Calculated properties

Formula	System	Method	Remark	Binding energy relative to 2 separated F interstitials 5.4 Å deep in amorphous In3GaZn2O8 (positive for binding), with the Fermi level at the a-In3GaZn2O8 VBM [eV]	Binding energy (positive if bound) relative to 2 separate atoms of interstitial F 5.4 Å into the amorphous In3GaZn2O8, Fermi level at mid-gap of amorphous In3GaZn2O8 [eV]	Binding energy relative to 2 separated F interstitials 5.4 Å deep in amorphous In3GaZn2O8 (positive for binding), with the Fermi level at the a-In3GaZn2O8 CBM [eV]
oxygen vacancy with 2 incorporated fluorine atoms near the interface of amorphous HfO2 on amorphous In3GaZn2O8	0.5 Å deep in a-In3GaZn2O8, measured from interface 2	r2SCAN	one site in one model; the defect moves or rebonds away from this site; a lower structure may be missing; not checked against measurements	0.85	2.46	2.46